When a (100)-oriented surface of tetragonal AlB2N3 (space group I-4m2) (thickness t = 6.8 Å) is calculated with PBEsol+D3, the electron affinity is 4.01 eV. When neutral V_In in rhombohedral Y3InN4 (space group R-3m) (+1.2% biaxial strain in the (0001) plane (cubic {111}), 32-atom supercell, referenced to the pure elements) is calculated with DFT (PBE), the ΔEf is 4.85 eV. When tetragonal ordered Ge0.5Si0.5O2 (space group P-421m) is calculated with DFT (PBEsol), the calculated band gap is 2.83 eV. We ran DFT (PBEsol) on orthorhombic ordered CaMg0.5Cd0.5NI (space group Cmm2) and found that its ρ_calc is 4.067 g cm⁻³, its average nearest-neighbor distance is 2.344 angstrom, its unit cell dimension a is 7.624 angstrom, its b is 7.979 angstrom, its c-axis length is 6.695 angstrom and its average distance from Mg to its 2 nearest neighbors is 2.044 angstrom. When a (100)-oriented surface of tetragonal Rb3PtO2 (space group P42/mnm) (thickness t = 13.0 Å) is calculated with DFT (PBE), the work function φ is 2.01 eV. We ran LAK on orthorhombic CoNiPd2Si8 (space group Pmmm) (remark: doubtful: it includes the strain energy of another functional's geometry) and found that its E_f is -0.07 eV atom⁻¹. When a two-dimensional crystal of W3Te2S4 is calculated with DFT (PBE), the E_f is -0.58 eV atom⁻¹. When neutral Vac_O (next to 1 Se and 2 V) in monoclinic VSeO4 (space group P21/c) (48-site supercell, all Δμ = 0 relative to the elemental phases) is calculated with optB88-vdW (remark: doubtful: it includes the strain energy of another functional's geometry), the ΔEf is 2.95 eV.